## Zr₃Cu₅ (space group P2₁)
r²SCAN results
energy relative to competing phases: 49 meV per atom
atomisation energy per atom: 4.70 eV atom⁻¹
DOS(EF): 0.69 per eV per atom

## MgAuInS₂ (space group P2₁/m)
r²SCAN+rVV10 results
formation energy from the elements: -0.9 eV atom⁻¹

## Nb4Mn8Sn3Ge (space group Pm-3m)
r²SCAN results
shear modulus: 47 GPa
Young's modulus (Y): 124 GPa

## Li₂CuO₂ (space group C2/m)
HSE06 results
calculated band gap Eg: 3.6 eV